DFT results

Q: What does GGA-PBEsol give for Co2Pd2Ni5 (C2/m)?
A: The magnetic moment is 0.8 μB per atom.

Task: estimate the PBEsol+U+SOC result for CsRb2Cr3Se6 (Cm).
Answer: magnetic moment 0.8 μB per atom

Q: What does GGA-PBEsol give for the (010) surface of V3Se4 (C2/m) (6.7 Å film) (remark: not the ground state; doubtful)?
A: The magnetic moment is 0.3 μB per atom.

Q: What does HSE give for the (101) surface of CoNi5 (P4/mmm) (11.9 Å film) (remark: doubtful: the cells may be in different spin or electronic states, so their differences needn't come from the stated change)?
A: The magnetic moment is 1.1 μB per atom.

Task: estimate the GGA-PBEsol result for the CoNi2Pd (1 1 0) surface (P4/mmm, no. 123) (5.4 Å film).
Answer: magnetic moment 0.9 μB per atom

Task: estimate the HSE result for FeMnNi2 (C2, no. 5).
Answer: magnetic moment 2.1 μB per atom

Q: What does GGA-PBEsol give for the (100) surface of SrFeCoSi2 (I-4m2) (7.9 Å film)?
A: The magnetic moment is 0.1 μB per atom.

Q: What does DFT-LDA give for the IrNi5 (0 1 0) surface (Amm2, no. 38) (7.6 Å film)?
A: The magnetic moment is 0.6 μB per atom.

Task: estimate the HSEsol result for the (100) surface of Mn2Hg5 (P4/mbm) (14.6 Å film).
Answer: magnetic moment 1.3 μB per atom

Task: estimate the HSE result for the double perovskite IrLa2O6Zn (0 1 0) surface (8.6 Å film) (remark: doubtful: two programs disagree under PBEsol).
Answer: magnetic moment 0.1 μB per atom

Q: What does r2SCAN+D3(BJ)-ATM give for Ba2LaRuS2O4 (I4/mmm) (remark: not the ground state)?
A: The magnetic moment is 0.3 μB per atom.

Q: What does HSE give for ordered PuSb0.75P0.25 (Pm-3m, no. 221)?
A: The magnetic moment is 2.5 μB per atom.

Q: What does HSE give for the Co2Cu4NiPt (11-20) surface (P3m1, no. 156) (6.4 Å film)?
A: The magnetic moment is 0.7 μB per atom.

Task: estimate the HISS result for a (110)-oriented film of AlCo2Si (about 8 Å thick (on the ordered crystal's own axes), with In for the outermost Al).
Answer: magnetic moment 0.5 μB per atom

Q: What does HSE give for a (10-10)-oriented film of AgCl6Tl2V (about 12 Å thick (on the ordered crystal's own axes), with Br for the outermost Cl)?
A: The magnetic moment is 0.2 μB per atom.

Q: What does GGA-PBEsol give for the Co8Mo (1 0 0) surface (I4/mmm, no. 139) (14.9 Å film)?
A: The magnetic moment is 1.1 μB per atom.

Task: estimate the r²SCAN result for CNaNpO5 (Pmn2_1, no. 31).
Answer: magnetic moment 0.2 μB per atom

Task: estimate the HSE03 result for the (110) surface of Cs2Rh2NiS4 (Fmmm) (7.6 Å film).
Answer: magnetic moment 0.1 μB per atom

Task: estimate the HSE result for a (10-10) film of Ti6Bi2P (about 12 Å thick (on the ordered crystal's own axes), with Sc for the outermost Ti).
Answer: magnetic moment 0.3 μB per atom

Task: estimate the HSE result for the MnO6SrTe (11-20) surface (P312, no. 149) (5.1 Å film).
Answer: magnetic moment 0.3 μB per atom

Task: estimate the GGA-PBEsol result for perovskite CoF3Na (remark: not the ground state).
Answer: magnetic moment 0.6 μB per atom

Task: estimate the HSE12s result for the O6TaTi2 (11-20) surface (P-31m, no. 162) (5.0 Å film).
Answer: magnetic moment 0.1 μB per atom

Task: estimate the HSEsol result for a (001)-oriented film of Al8Ir2Rh (about 11 Å thick (on the ordered crystal's own axes), with Ti for the outermost Al).
Answer: magnetic moment 0.2 μB per atom

Q: What does r²SCAN give for the F3Ni (11-20) surface (R-3, no. 148) (12.0 Å film)?
A: The magnetic moment is 0.2 μB per atom.

Task: estimate the SOGGA11 result for Ti2CrIr (Fm-3m).
Answer: magnetic moment 0.0 μB per atom

Q: What does HSE12 give for FOSm (Pnma, no. 62)?
A: The magnetic moment is 1.7 μB per atom.

Q: What does r2SCAN+rVV10 give for the AgCrSrTe3 (0 1 0) surface (P2_1/m, no. 11) (4.2 Å film)?
A: The magnetic moment is 0.5 μB per atom.

Q: What does PBEsol+U give for a (001)-oriented film of Ni4O5Zn (about 7 Å thick ({110} on the underlying cubic axes), with Mn for the outermost Ni)?
A: The magnetic moment is 1.4 μB per atom.

Q: What does r²SCAN give for CoCu5Ti6 (C2/m, no. 12)?
A: The magnetic moment is 0.5 μB per atom.

Q: What does GGA-PBEsol give for the (111) surface of Tl2ReCl6 (Fm-3m) (11.2 Å film) (remark: not the ground state)?
A: The magnetic moment is 0.3 μB per atom.

Task: estimate the GGA-PBEsol result for the (100) surface of YCo2P2 (P4/nmm) (5.8 Å film).
Answer: magnetic moment 0.0 μB per atom

Q: What does GGA-PBEsol give for the (11-20) surface of Mn2AuN (R-3m) (7.2 Å film)?
A: The magnetic moment is 1.3 μB per atom.